{"compound": "Ba3Ag4In2", "space_group": "C2/m", "method": "DFT (r2SCAN)", "density of electronic states at εF [per eV per atom]": 0.65}
{"compound": "HfNi5P2", "space_group": "Immm", "method": "DFT (r2SCAN)", "main component Vzz of the EFG tensor at Hf [×10²¹ V/m²]": 8.12, "Hf quadrupolar asymmetry parameter ηQ": 0.61, "Hf quadrupolar coupling constant CQ (absolute value) [MHz]": 662, "position of the highest-frequency peak in the hafnium NQR spectrum [MHz]": 136, "main component Vzz of the EFG tensor at P [×10²¹ V/m²]": 1.94, "P quadrupolar asymmetry parameter ηQ": 0.39}
{"compound": "AuFeO3", "space_group": "C2/m", "method": "r²SCAN+U", "V/N [Å3/atom]": 12.4}
{"compound": "InMoV2", "space_group": "P4/mmm", "method": "DFT (r2SCAN)", "Mo quadrupolar coupling constant CQ (absolute value) [MHz]": 5.72, "position of the highest-frequency peak in the molybdenum NQR spectrum [MHz]": 1.72, "main component Vzz of the EFG tensor at In [×10²¹ V/m²]": -8.28, "In quadrupolar asymmetry parameter ηQ": 0.00, "In quadrupolar coupling constant CQ (absolute value) [MHz]": 155, "position of the highest-frequency peak in the indium NQR spectrum [MHz]": 25.8}